* monoclinic Pb<sub>2</sub>Te<sub>5</sub> (space group C2/m): LDA calculated direct band gap 0.658 eV
* rhombohedral CdZn<sub>3</sub>Se<sub>3</sub>Te (space group R3m), lattice parameters set to MgZn<sub>3</sub>Se<sub>3</sub>Te values: HSE calculated direct band gap 1.500 eV